Computed values

With PBE, we obtain for SnGeSi2O8 (Imm2) (P = 15 GPa) a hole mass (harmonic mean over directions) of 1.269 m_e.
With PBE, we obtain for TiZrBa2O6 (Amm2) (+1% [100] uniaxial strain) a hole mass (harmonic mean over directions) of 1.276 m_e, an energy relative to the unstrained cell of 0.867 meV/atom and a uniaxial stress, positive in tension of 2.026 GPa.
Calculations on GeC7 (P-43m) ((001) in-plane biaxial strain of +1%, no out-of-plane cell relaxation) with r2SCAN yield a hole mass (harmonic mean over directions) of 0.327 m_e, an energy relative to the unstrained cell of 3.740 meV/atom and a mean in-plane stress, positive in tension of 8.225 GPa.
Calculations on cubic perovskite ZrBaO3 with PBE (remark: doubtful) yield a hole mass (harmonic mean over directions) of 1.232 m_e.
Calculations on BaTeF6 (Fdd2) (-1% [010] uniaxial strain) with optB88-vdW (remark: doubtful) yield a hole mass (harmonic mean over directions) of 5.789 m_e.
Calculations on BN (Fmm2) (+2.4% strain along [100], no Poisson relaxation) with LDA yield a hole mass (harmonic mean over directions) of 0.916 m_e, an energy relative to the unstrained cell of 13.66 meV/atom and a uniaxial stress, positive in tension of 20.20 GPa.
With r²SCAN+D3(BJ), we obtain for Ga2BN3 (R3) a hole mass (harmonic mean over directions) of 0.604 m_e.
With PBE, we obtain for CdMgTe2 (R3m) a hole mass (harmonic mean over directions) of 0.274 m_e.
Calculations on Na6Cl5I (Cmmm) (+0.5% biaxial strain in the (001) plane) with PBE (remark: doubtful) yield a hole mass (harmonic mean over directions) of 1.299 m_e.
With PBE, we obtain for Al7As4Sb3 (R3m) (biaxially strained by +0.5% in the (0001) plane) a hole mass (harmonic mean over directions) of 0.240 m_e, an energy relative to the unstrained cell of 0.507 meV/atom and a mean in-plane stress, positive in tension of 0.634 GPa.
With PBEsol, we obtain for K2PtC2 (P-3m1) (+1% biaxial strain in the (0001) plane) (remark: doubtful: the differences between the cells may be largely numerical noise or rounding) a hole mass (harmonic mean over directions) of 0.456 m_e.
Calculations on a sheet of CdSnSe2 with PBEsol yield a hole mass (harmonic mean over directions) of 0.666 m_e.
Calculations on SnPb4Te5 (R-3m) with PBEsol (remark: doubtful) yield a hole mass (harmonic mean over directions) of 0.089 m_e.
Calculations on YTaO4 (P-4m2) with PBEsol yield a hole mass (harmonic mean over directions) of 1.334 m_e.
Calculations on AlTaO4 (Pbcn) (-1% biaxial strain in the (100) plane) with PBE (remark: doubtful: the k-points may have missed a band edge, or a crossing of bands) yield a hole mass (harmonic mean over directions) of 1.512 m_e.
With PBEsol, we obtain for Y4ScInN6 (P-6m2) a hole mass (harmonic mean over directions) of 0.249 m_e.
Calculations on GeSiO4 (C2) (P = 3 GPa) with LDA (remark: doubtful) yield a hole mass (harmonic mean over directions) of 3.198 m_e.
With LAK, we obtain for NaBiO3 (C2/m) (remark: doubtful) a hole mass (harmonic mean over directions) of 4.276 m_e.
With PBE, we obtain for BaPbTi2O6 (Pmm2) (+0.8% biaxial strain in the (010) plane) (remark: doubtful: it relaxed to a cell whose proportions differ from the given one's by over 8%) a hole mass (harmonic mean over directions) of 1.429 m_e, an energy relative to the unstrained cell of 0.443 meV/atom and a mean in-plane stress, positive in tension of 0.862 GPa.
Calculations on GaInCu2S4 (I-4) with PBE+D3(BJ) yield a hole mass (harmonic mean over directions) of 0.252 m_e.
Calculations on Sn2S3Se (Ima2) with GLLB-SC (remark: doubtful) yield a hole mass (harmonic mean over directions) of 0.649 m_e.
With r2SCAN, we obtain for TiSiC2 (P63mc) (-3% biaxial strain in the (0001) plane, other dimensions held) a hole mass (harmonic mean over directions) of 0.466 m_e.
With PBEsol, we obtain for ScIn2AlO6 (R3) (remark: doubtful) a hole mass (harmonic mean over directions) of 2.268 m_e.
Calculations on BeCd4Zn3Te8 (Pm) (+2% biaxial strain in the (100) plane) with LDA yield a hole mass (harmonic mean over directions) of 0.232 m_e, an energy relative to the unstrained cell of 6.093 meV/atom and a mean in-plane stress, positive in tension of 1.650 GPa.
With PBE, we obtain for a sheet of ZrSSe (ε_biax = +0.5% in plane) a hole mass (harmonic mean over directions) of 0.201 m_e.
With r2SCAN, we obtain for a sheet of ZrHfS4 (ε_biax = +3% in plane) a hole mass (harmonic mean over directions) of 0.293 m_e, an energy relative to the unstrained cell of 20.28 meV/atom and a mean in-plane stress, positive in tension of 2.697 N/m.
Calculations on Sn2LaLiO6 (P4/mmm) with PBE (remark: doubtful) yield a hole mass (harmonic mean over directions) of 2.192 m_e.
With PBE+D3(BJ), we obtain for SnPbO2 (P4mm) (+2% strain along [001], no Poisson relaxation) a hole mass (harmonic mean over directions) of 2.039 m_e, an energy relative to the unstrained cell of 0.384 meV/atom and a uniaxial stress, positive in tension of 0.610 GPa.
With r2SCAN, we obtain for TiMnO4 (Cmmm) (remark: doubtful) a hole mass (harmonic mean over directions) of 2.768 m_e.
With PBEsol, we obtain for InScN2 (P3m1) (remark: doubtful) a hole mass (harmonic mean over directions) of 0.567 m_e.
Calculations on GeTiO4 (P312) with PBEsol (remark: doubtful) yield a hole mass (harmonic mean over directions) of 2.479 m_e.
Calculations on AlRbO2 (Pna21) (biaxially strained by -3% in the (001) plane) with PBE (remark: doubtful) yield a hole mass (harmonic mean over directions) of 1.691 m_e.